With r2SCAN on HSE06 geometries, we obtain for a complex of a Mg atom occupying a B lattice site and a Be atom occupying a B lattice site in zinc-blende boron nitride (charge -1, spin 1/2, about Cs symmetry, nucleus: B with 4 N at 1.49 to 1.58 Å, 1.49 Å from the atom with the most spin, mean of 2 alike) (remark: in a test radical the isotropic part was over 25% off the all-electron value) an isotropic ¹¹B hyperfine coupling constant of -21.0 MHz and a ¹¹B anisotropic hyperfine constant b (A∥ = a + 2b) of 1.92 MHz.

With PBEsol on HSE06 geometries, we obtain for a complex of an Y atom occupying an Al lattice site and a B atom occupying an Al lattice site in wurtzite aluminum nitride (charge +1, spin 1/2, about Cs symmetry, nucleus: B with 3 N at 1.46 to 1.53 Å, part of the defect, 2.82 Å from the atom with the most spin) an isotropic ¹¹B hyperfine coupling constant of 2.18 MHz, a ¹¹B anisotropic hyperfine constant b (A∥ = a + 2b) of 0.59 MHz, a boron-11 quadrupole coupling constant (QCC) of 3.28 MHz and a net unpaired spin inside the atomic Voronoi polyhedron of 0.003 electrons.

With PBEsol on HSE06 geometries, we obtain for a complex of a B atom occupying a C lattice site and a B atom occupying a C lattice site in 3C-silicon carbide (F-43m) (3C polytype, charge -1, spin 1/2, about C2v symmetry, nucleus: B with 4 Si at 1.92 to 1.97 Å, part of the defect and with the most spin, mean of 2 alike) an isotropic ¹¹B hyperfine coupling constant of 17.3 MHz, a ¹¹B anisotropic hyperfine constant b (A∥ = a + 2b) of 14.6 MHz, a boron-11 quadrupole coupling constant (QCC) of 1.27 MHz and a net unpaired spin inside the atomic Voronoi polyhedron of 0.208 electrons.